Calculated properties

Crystal, Space group, Case, Theory, Remark, Result
Ca₂HfIr₄Zr₃, #21, -, AM05, doubtful: it includes the strain energy of another functional's geometry, formation energy from the elements -0.61 eV/atom
Ru5Ni, P-6m2, -, MACE-MPA-0 (machine-learned potential), -, V/N 13.5 Å³/atom
β-CuPd, -, -, DFT (r2SCAN), -, DOS within ~0.2 eV of EF 0.839 states/eV per atom; ⟨vF⟩ 3.410 10⁵ m/s
RuSiY₂, #123, -, revTPSS, -, DOS within ~0.2 eV of EF 0.448 states/eV per atom; ⟨vF⟩ 5.448 10⁵ m/s
Mg₄S₂SeTe, #8, -, HSE12s+SOC, -, calculated Eg^dir 1.738 eV
Al₆CuSi₂, #189, -, DFT-PBEsol, -, electron-phonon resistivity at 300 K 11.5 uOhm cm
Al₄SrY, #216, under biaxial strain of +1% in the (110) plane, PET-OMAD-S (machine-learned potential), -, V/N 21.5 Å³/atom
La₃O₁₀Pd₄Y, #6, -, hybrid DFT (HSE06), -, calculated band gap Eg 2.88 eV